HfZn2Si (space group P4/mmm) by r2SCAN => reflectivity for light of wavelength 450 nm 57 %, reflectivity for light of wavelength 550 nm 52 %, reflectivity for light of wavelength 633 nm 52 %, reflectivity for light of wavelength 650 nm 51 %